Calculated properties

r2SCAN gives U2Co3Ge [No. 194] (remark: without LO-TO splitting) an ω_max(Γ) of 322 cm^-1.
r2SCAN gives Li4NCl [No. 166] (T = 300 K) a frequency at 50% cumulative lattice thermal conductivity of 92 cm^-1 and a frequency at 90% cumulative lattice thermal conductivity of 303 cm^-1.
r2SCAN gives Sr2(SeO4)F2 [C2/c] a vibrational Helmholtz free energy at 50 K of 59 meV/atom, a vibrational Helmholtz free energy at 100 K of 57 meV/atom, a vibrational Helmholtz free energy at 200 K of 44 meV/atom, a vibrational Helmholtz free energy at 298 K of 23 meV/atom, a vibrational Helmholtz free energy at 600 K of -79 meV/atom and a vibrational Helmholtz free energy at 1000 K of -270 meV/atom.
r²SCAN+rVV10 predicts that silicon(IV) selenide [No. 14] has a distance between the nearest silicon and selenium atoms of 2.28 Å.